Computed values

Task: estimate the r²SCAN+rVV10 result for amorphous Al₀.₇₅Mg₀.₂₅O₀.₉₃N₀.₂₉ (remark: a learned potential made the glass).
Answer: density 3.009 g/cm³, Young's modulus 163 GPa, mean coordination of the cations 4.37, mean bond length 1.884 Å and formation energy -2.66 eV/atom

Task: estimate the r²SCAN result for amorphous SnO₂–Al₂O₃–In₂O₃ (57.1 mol% SnO₂, 23.6 mol% Al₂O₃, 19.3 mol% In₂O₃) (remark: a learned potential made the glass).
Answer: static dielectric constant 13.4

Task: estimate the r²SCAN with HSE06's shift result for amorphous Sb₅₁S₄₉ (at.%) (remark: a learned potential made the glass; this method failed a lab check: Tauc gap, between like materials).
Answer: computed Tauc gap 1.05 eV

Q: What does r²SCAN+rVV10 give for amorphous Nb₂O₅–HfO₂–Ta₂O₅ (31.2 mol% Nb₂O₅, 61.1 mol% HfO₂, 7.6 mol% Ta₂O₅) (remark: a learned potential made the glass)?
A: The density is 6.882 g/cm³, the Young's modulus is 104 GPa, the mean coordination of the cations is 6.10, the mean bond length is 2.046 Å and the formation energy is -3.23 eV/atom.